DFT results

r2SCAN+rVV10 run on α-cristobalite SiO2(101) with 4.9 single silanols per nm², etch step (*NH)SiF(CH3)2 + HCl(g) → *NH2 + SiClF(CH3)2(g) (HCl breaking the last Si-N back bond), 1.63 nm² cell (remark: this method missed its lab check on barriers; a higher saddle may lie on the way; the saddle covers only a later part of the step) finished: activation energy from the adsorbed state = 0.74 eV, transition state energy ETS referenced to the free reactants = 0.10 eV
r2SCAN+rVV10 run on Si(100)-(2×1), with one F on each dimer atom, etch step F(g) → F (on its neighbour Si), with the surface's Si-Si parted (the first reaction of F• near the Si-Si back bond of (*Ge)(*Si)SiF2; once the site has reacted with 1 F2; Ge in place of one of the site's Si neighbours), 1.18 nm² cell (remark: this method missed its lab check on barriers; another bond may react more easily; no saddle was found; semilocal DFT tends to lower or remove radicals' barriers) finished: transition-state energy relative to the initial state of the path = 0.00 eV
RPBE//r2SCAN+rVV10 run on (0001) surface of β-Si3N4 covered with NH2 (6.0 nm⁻²) and NH (6.0 nm⁻²), reaction N-Zr(C5H5)(NH2)2* + NH3 → N-Zr(NH2)3* + CpH (co-reactant's ligand exchange; following N-H* + ZrCp(NMe2)3 → N-Zr(C5H5)(NMe2)2* + HNMe2 and then N-Zr(C5H5)(NMe2)2* + NH3 → N-Zr(C5H5)(NH2)(NMe2)* + HNMe2 and then N-Zr(C5H5)(NH2)(NMe2)* + NH3 → N-Zr(C5H5)(NH2)2* + HNMe2; the grafted Zr is bonded to one NH of the surface), 1.50 nm² cell (remark: r2SCAN+rVV10 missed its lab check on barriers; a higher saddle may lie on the way) finished: activation energy from the adsorbed state = 1.62 eV, transition state energy ETS referenced to the non-interacting reactants = 1.59 eV, reverse barrier from the adsorbed products = 0.85 eV
rev-vdW-DF2//r2SCAN+rVV10 run on Ge(100)-p(2×2) with tilted dimers and no adsorbates, reaction Ta(NMe2)5 → Ta(NMe2)4* + NMe2* (dissociative adsorption), 1.28 nm² cell (remark: r2SCAN+rVV10 missed its lab check on barriers) finished: activation energy from the adsorbed state = 0.33 eV, relative energy of the transition state (zero = separated reactants) = -0.66 eV, activation energy of the reverse reaction = 0.78 eV, overall reaction barrier, maximum energy rise from any state to a subsequent state = 0.33 eV